crystal, theory, result
TiSi2(001) (Fddd) grown on SnSe(100) (Pnma), r2SCAN+rVV10, shortest film–substrate distance 2.58 Å; interface dipole Δ -0.0848 eV
TaN(10-10) (P-62m) grown on monoclinic La2Si2O7(001), r2SCAN+rVV10, shortest film–substrate distance 1.94 Å